DFT results

Formula	Space group	Case	Functional	Remark	Result
amorphous indium gallium zinc oxide with an atomic ratio of In:Ga:Zn = 2:1:2	-	Zn atom (with a share of the trapped electrons; neighbours O at 2.05, 2.07 and 2.13 Å; nearest metal Ga at 2.46 Å; 1.16 Å from the defect) at an O vacancy (charge 0; the missing O was bonded to 1 Ga and 3 Zn; nearest metals Zn at 1.2 Å, Ga at 1.9 Å, Zn at 2.3 Å, Zn at 2.6 Å and Zn at 3.6 Å)	HSE06 ΔSCF on r2SCAN geometries	not checked against measurements; a learned potential made the glass	Zn 2p core-level binding energy shift relative to the Zn average in the defect-free film 0.22 eV
a-In-Zn-O (cation ratio In:Zn = 1:2)	-	metal atom (of those within 4 Å) whose 1s level changes most at an O vacancy (charge +2)	r2SCAN ΔSCF	not checked against measurements; a learned potential made the glass; without the cell's charged background, about 0.2 eV higher per unit of positive charge; some sites include a lasting rearrangement of the glass	mean Zn 2p core-level binding-energy shift over 22 Zn sites (relative to the Zn mean in the defect-free film) 0.67 eV; minimum Zn 2p core-level binding-energy shift over 22 Zn sites (relative to the Zn mean in the defect-free film) -0.18 eV; XPS binding-energy shift of Zn 2p from the zinc average in the defect-free film (highest value among 22 sites where the probed atom is Zn) 1.27 eV; mean shift in Zn 2p core-electron binding energy (ΔCEBE) across the 15 sites whose first coordination shell is 3 O, measured from the Zn average in the defect-free film 0.85 eV; mean shift in Zn 2p core-electron binding energy (ΔCEBE) across the 7 sites whose first coordination shell is 4 O, measured from the Zn average in the defect-free film 0.29 eV
amorphous InGaZn4O7 capped with amorphous Al2O3	-	Zn atom (bonded to 3 O at 1.86 to 1.91 Å; 3.0 Å from the defect's centre; 1.6 Å into the amorphous InGaZn4O7 from the interface) at an O vacancy with added S (charge +6; 0.9 Å into the amorphous Al2O3 from the interface) in a stack	HSE06 ΔSCF	atoms' shifts narrowly missed their lab check; one small model of the interface; includes a wider rearrangement of the stack; an unsure alignment; atoms move off their sites; the passivant doesn't stay bonded at the defect	Zn 2p core-level shift relative to the same atom in the defect-free structure 1.48 eV
amorphous Ga-Zn oxide (Ga:Zn = 1:2)	-	Zn atom (neighbours O at 1.99, 2.00 and 2.02 Å; H at 1.61 Å; nearest metal Zn at 2.70 Å; 1.61 Å from the defect) at interstitial H (charge -1; as H on metal; nearest metals Zn at 1.6 Å, Zn at 1.7 Å, Zn at 2.9 Å, Zn at 3.1 Å and Ga at 3.2 Å)	LAK ΔSCF on r2SCAN geometries	not checked against measurements; a learned potential made the glass; usually not the lowest form at this charge; without the cell's charged background, about 0.2 eV higher per unit of positive charge	Zn 2p core-level binding energy shift relative to the Zn average in the defect-free film 0.06 eV
a-Ga-Zn-O (cation ratio Ga:Zn = 5:1)	-	Zn atom (neighbours O at 1.95, 2.13, 2.26, 2.28, 2.32 and 2.39 Å; nearest metal Ga at 3.11 Å), quenched, defect-free, sample ID 5	HSE06 ΔSCF on r2SCAN geometries	not checked against measurements; a learned potential made the glass	Zn 2p core-level binding energy shift relative to the Zn average in the defect-free film 0.10 eV
a-Ga-Zn-O (cation ratio Ga:Zn = 1:1)	-	Zn atom (with a share of the trapped electrons; neighbours O at 1.96, 2.01 and 2.13 Å; nearest metal Zn at 2.41 Å; 2.05 Å from the defect) at an O vacancy with one H 2.2 Å away (charge -1; as H on metal; the missing O was bonded to 1 Ga and 3 Zn; the metals nearest to the vacant site are Zn at 1.5 Å, Zn at 1.9 Å, Zn at 2.1 Å, Ga at 2.3 Å and Ga at 3.4 Å)	LAK ΔSCF on r2SCAN geometries	not checked against measurements; a learned potential made the glass; the structure isn't a minimum in HSE06; metals trap two of the electrons; without the cell's charged background, about 0.2 eV higher per unit of positive charge	Zn 2p core-level binding energy shift relative to the Zn average in the defect-free film -0.19 eV
amorphous indium gallium zinc oxide with an atomic ratio of In:Ga:Zn = 2:1:3	-	Zn atom (neighbours O at 1.93, 1.96, 2.05 and 2.08 Å; nearest metal Zn at 2.94 Å), quenched, defect-free, sample ID 7	LAK ΔSCF on r2SCAN geometries	not checked against measurements; a learned potential made the glass	Zn 2p core-level binding energy shift relative to the Zn average in the defect-free film 0.06 eV
a-InGaZnO4	-	Zn atom (neighbours O at 1.94 and 2.01 Å; H at 1.61 Å; nearest metal Ga at 2.76 Å; 1.61 Å from the defect) at an O vacancy with one H 2.2 Å away (charge -1; as H on metal; the missing O was bonded to 1 Ga and 2 Zn; the metals nearest to the vacant site are Zn at 1.6 Å, Ga at 1.7 Å, Zn at 1.7 Å, Zn at 2.7 Å and Zn at 3.3 Å)	r2SCAN ΔSCF	not checked against measurements; a learned potential made the glass; it may ionize in a larger cell; metals trap two of the electrons, and in HSE06 such forms are almost never as stable as charge +1; without the cell's charged background, about 0.2 eV higher per unit of positive charge	Zn 2p core-level binding energy shift relative to the Zn average in the defect-free film -0.02 eV
a-In-Zn-O (cation ratio In:Zn = 1:1)	-	Zn atom (neighbours O at 1.93, 1.97 and 2.00 Å; H at 1.68 Å; nearest metal Zn at 2.77 Å; 1.68 Å from the defect) at an O vacancy holding one H (charge +1; as H on metal; the missing O was bonded to 1 In and 2 Zn; nearest metals Zn at 1.7 Å, Zn at 1.9 Å, In at 2.2 Å, Zn at 3.3 Å and Zn at 3.5 Å)	LAK ΔSCF on r2SCAN geometries	not checked against measurements; a learned potential made the glass; without the cell's charged background, about 0.2 eV higher per unit of positive charge	Zn 2p core-level binding energy shift relative to the Zn average in the defect-free film 0.99 eV
zinc blende ZnS	-	zinc–sulfur divacancy (VZn–VS), charge 0, atom: Zn with 4 S at 2.27 to 2.38 Å, 3.7 Å from the defect	r2SCAN ΔSCF	such values missed their lab check, which had only other elements	Zn 2p binding energy shift with respect to the pristine bulk -0.39 eV; initial-state Zn 2p binding-energy shift with respect to the pristine crystal -0.40 eV; final-state term of the Zn 2p CLS (referenced to the defect-free bulk) 0.01 eV
amorphous In-Ga-Zn oxide (In:Ga:Zn = 5:1:3)	-	Zn atom (neighbours O at 1.94, 1.95 and 1.97 Å; H at 1.66 Å; nearest metal Zn at 2.77 Å; 1.66 Å from the defect) at an O vacancy holding two H (charge 0; as two H on metals; the missing O was bonded to 2 In and 2 Zn; nearest metals In at 2.1 Å, Zn at 2.3 Å, In at 2.4 Å, Zn at 2.6 Å and Zn at 3.7 Å)	HSE06 ΔSCF on r2SCAN geometries	not checked against measurements; a learned potential made the glass	Zn 2p core-level binding energy shift relative to the Zn average in the defect-free film 0.28 eV
amorphous SiO2 on an amorphous InGaZnO4 substrate (structural model 2)	-	Zn atom (bonded to 4 O at 1.84 to 2.13 Å; 5.4 Å from the defect's centre; 1.7 Å into the amorphous InGaZnO4 from the interface) at an O vacancy with added H (charge +3; 0.3 Å into the amorphous InGaZnO4 from the interface) in a stack	PBEsol ΔSCF on HSE06 geometries	atoms' shifts narrowly missed their lab check; one small model of the interface; includes a wider rearrangement of the stack; atoms move off their sites; the passivant doesn't stay bonded at the defect	zinc 2p binding energy minus its average over the interior of the amorphous InGaZnO4 lacking the defect 1.02 eV; initial-state part of ΔEB(Zn 2p) w.r.t. the mean EB of interior sites in amorphous InGaZnO4 with the defect absent 1.17 eV; final-state contribution to the Zn 2p core-level shift relative to the mean line inside defect-free amorphous InGaZnO4 -0.15 eV
amorphous indium gallium zinc oxide with an atomic ratio of In:Ga:Zn = 2:3:1	-	Zn atom (neighbours O at 2.03, 2.08, 2.11, 2.12 and 2.14 Å; nearest metal Ga at 2.92 Å), quenched, defect-free, sample ID 7	r2SCAN ΔSCF	not checked against measurements; a learned potential made the glass	Zn 2p core-level binding energy shift relative to the Zn average in the defect-free film 0.07 eV
amorphous Ga-Zn oxide (Ga:Zn = 2:1)	-	Zn atom (neighbours O at 1.87, 1.89 and 1.91 Å; nearest metal Ga at 2.91 Å; 3.47 Å from the defect) at an O vacancy (charge +2; the missing O was bonded to 3 Ga; nearest metals Ga at 1.9 Å, Ga at 1.9 Å, Ga at 2.1 Å, Ga at 3.2 Å and Zn at 3.5 Å)	r2SCAN ΔSCF	not checked against measurements; a learned potential made the glass; includes a lasting rearrangement of the glass; without the cell's charged background, about 0.2 eV higher per unit of positive charge	Zn 2p core-level binding energy shift relative to the Zn average in the defect-free film 0.65 eV
amorphous Ga-Zn oxide (Ga:Zn = 1:5)	-	Zn atom (with a share of the trapped electrons; neighbours O at 2.02, 2.02 and 2.07 Å; nearest metal Ga at 2.44 Å; 1.59 Å from the defect) at an O vacancy (charge 0; the missing O was bonded to 1 Ga and 3 Zn; nearest metals Ga at 1.5 Å, Zn at 1.6 Å, Zn at 2.7 Å, Zn at 2.8 Å and Zn at 3.1 Å)	HSE06 ΔSCF on r2SCAN geometries	not checked against measurements; a learned potential made the glass	Zn 2p core-level binding energy shift relative to the Zn average in the defect-free film -0.52 eV
amorphous indium gallium zinc oxide with an atomic ratio of In:Ga:Zn = 1:3:6	-	Zn atom (neighbours O at 1.98, 2.03, 2.13 and 2.39 Å; H at 1.69 Å; nearest metal Zn at 2.84 Å; 1.69 Å from the defect) at interstitial H (charge -1; as H on metal; nearest metals Zn at 1.7 Å, Zn at 1.9 Å, Zn at 2.0 Å, Zn at 3.1 Å and Zn at 3.4 Å)	LAK ΔSCF on r2SCAN geometries	not checked against measurements; a learned potential made the glass; usually not the lowest form at this charge; includes a lasting rearrangement of the glass; without the cell's charged background, about 0.2 eV higher per unit of positive charge	Zn 2p core-level binding energy shift relative to the Zn average in the defect-free film 0.39 eV
amorphous HfO2 on amorphous InGaZn4O7	-	Zn atom (bonded to 3 O at 1.95 to 2.10 Å and 2 F at 2.07 to 2.17 Å; bonded to the added F; 1.1 Å into the amorphous InGaZn4O7 from the interface) at an O vacancy with added 2 F (charge 0; 1.3 Å into the amorphous InGaZn4O7 from the interface) in a stack	PBEsol ΔSCF on HSE06 geometries	atoms' shifts narrowly missed their lab check; one small model of the interface	Zn 2p core-level shift relative to the same atom in the defect-free structure 0.33 eV; ΔEB^initial(Zn 2p) vs. the same atom without the defect 0.04 eV; final-state (screening) contribution to the Zn 2p binding energy shift relative to the same atom in the defect-free structure 0.29 eV
amorphous indium gallium zinc oxide with an atomic ratio of In:Ga:Zn = 4:1:1	-	Zn atom (neighbours O at 1.89, 1.99 and 2.05 Å; H at 1.64 Å; nearest metal In at 3.00 Å; 1.64 Å from the defect) at an O vacancy holding two H (charge 0; as two H on metals; the missing O was bonded to 3 In and 1 Zn; nearest metals In at 2.2 Å, Zn at 2.2 Å, In at 2.3 Å, In at 2.5 Å and Ga at 3.2 Å)	HSE06 ΔSCF on r2SCAN geometries	not checked against measurements; a learned potential made the glass	Zn 2p core-level binding energy shift relative to the Zn average in the defect-free film -0.37 eV
amorphous indium gallium zinc oxide with an atomic ratio of In:Ga:Zn = 1:1:4	-	Zn atom (neighbours O at 1.92, 1.94, 2.01 and 2.05 Å; nearest metal Zn at 2.90 Å), quenched, defect-free, sample ID 5	LAK ΔSCF on r2SCAN geometries	not checked against measurements; a learned potential made the glass	Zn 2p core-level binding energy shift relative to the Zn average in the defect-free film -0.11 eV
amorphous indium gallium zinc oxide with an atomic ratio of In:Ga:Zn = 1:1:2	-	Zn atom (neighbours O at 1.89, 1.91, 1.98 and 2.38 Å; nearest metal Ga at 2.79 Å; 2.49 Å from the defect) at an O vacancy (charge +2; the missing O was bonded to 4 Zn; nearest metals Zn at 2.2 Å, Zn at 2.5 Å, Zn at 2.6 Å, Ga at 3.3 Å and Ga at 3.6 Å)	HSE06 ΔSCF on r2SCAN geometries	not checked against measurements; a learned potential made the glass; without the cell's charged background, about 0.2 eV higher per unit of positive charge	Zn 2p core-level binding energy shift relative to the Zn average in the defect-free film 1.01 eV
a-In-Zn-O (cation ratio In:Zn = 1:3)	-	Zn atom (neighbours O at 1.93, 1.96 and 1.96 Å; H at 1.84 Å; nearest metal In at 3.09 Å; 1.84 Å from the defect) at an O vacancy holding one H (charge +1; as H on metal; the missing O was bonded to 1 In and 3 Zn; nearest metals In at 1.8 Å, Zn at 2.1 Å, Zn at 2.2 Å, Zn at 2.2 Å and In at 3.3 Å)	r2SCAN ΔSCF	not checked against measurements; a learned potential made the glass; without the cell's charged background, about 0.2 eV higher per unit of positive charge	Zn 2p core-level binding energy shift relative to the Zn average in the defect-free film 0.22 eV
a-In-Zn-O (cation ratio In:Zn = 1:5)	-	Zn atom (neighbours O at 1.94, 1.96, 1.99 and 2.07 Å; nearest metal Zn at 2.76 Å; 2.83 Å from the defect) at interstitial H (charge +1; as a hydroxyl; nearest metals In at 2.5 Å, Zn at 2.5 Å, Zn at 2.6 Å, Zn at 2.8 Å and Zn at 2.8 Å)	HSE06 ΔSCF on r2SCAN geometries	not checked against measurements; a learned potential made the glass; includes a lasting rearrangement of the glass; without the cell's charged background, about 0.2 eV higher per unit of positive charge	Zn 2p core-level binding energy shift relative to the Zn average in the defect-free film 0.04 eV
wurtzite AlN	#186	Zn–Ga complex (ZnAl–GaAl), charge -1, atom: Zn with 4 N at 2.01 to 2.03 Å, part of the defect	PBEsol ΔSCF on r2SCAN geometries	such values missed their lab check, which had only other elements	Zn 2p core-level shift with respect to Zn_Al in the -1 charge state -0.01 eV